Simulation summary

| Crystal | Case | Functional | Remark | Distance of the departing oxygen atom from the attacked silicon atom [Å] | Interatomic distance from the attacked Si center to the N of the reacting molecule [Å] | Separation of the migrating hydrogen from the molecule-derived nitrogen [Å] | Distance of the transferred hydrogen atom from the leaving oxygen atom [Å] |
|---|---|---|---|---|---|---|---|
| amorphous Hf2Si2O5N2 | reaction Si-O + NH3 → Si-NH2 + H-O of one molecule with one Si-O bond, at one 1.59 Å bond picked for a low transition state, with the attacked Si bonded to 3 O and 1 N, and the leaving O to 1 Si and 1 Hf at an angle of 132° to the bond, in the product | r2SCAN+rVV10 | a learned potential made the glass; other bonds change too | 2.79 | 1.83 | 2.70 | 0.97 |